compound & symmetry & case & method & remark & formation energy per atom [eV atom⁻¹] \\
\hline
ordered Ta0.5Nb0.5P & Pc, monoclinic & - & PET-MAD-S 1.6 (machine-learned potential) & - & -1.1 \\
TaZrN & P31m, trigonal & - & TPSS & doubtful: it includes the strain energy of another functional's geometry & -1.1 \\
Hf4S5Se3 & Cm & - & r2SCAN+D3(BJ) & - & -1.8 \\
Hf4PtS8TeSe & - & 2D form & r2SCAN+rVV10 & - & -1.4 \\